Crystal, Space group, Method, Remark, Highest-frequency Γ mode without LO–TO splitting [cm-1]
Ca2CeIr, Cmcm, SevenNet-0 (machine-learned potential), without LO-TO splitting, 178